DFT results

At the r2SCAN ΔSCF level, a Ga atom (neighbours O at 1.81, 1.83, 1.84 and 1.86 Å; nearest metal Zn at 3.03 Å) in amorphous InGaZnO4 of low density (5.53 g/cm³) (defect-free, quenched sample 1) (remark: not checked against measurements; a learned potential made the glass) shows a ΔBE(Ga 2p) relative to the Ga mean in the defect-free film of -0.70 eV.